First-principles data

Task: estimate the HSE06 on r2SCAN geometries result for a Zn atom (neighbours O at 1.89, 1.99, 2.01 and 2.02 Å; nearest metal Zn at 2.86 Å; 6.54 Å from the defect) at an O vacancy holding one H (charge 0; as H on metal; the missing O was bonded to 2 In and 1 Ga; nearest metals Ga at 2.1 Å, Ga at 2.3 Å, In at 2.5 Å, In at 2.7 Å and In at 3.4 Å) in amorphous InGaZnO4 (remark: a learned potential made the glass; it may ionize in a larger cell; this form is never the stable one in HSE06).
Answer: s-orbital spin population in the atom's PAW sphere 0.007 electrons, on-site p spin magnetisation within the PAW radius 0.004 electrons and n_d↑ − n_d↓ in the atom's PAW sphere 0.000 electrons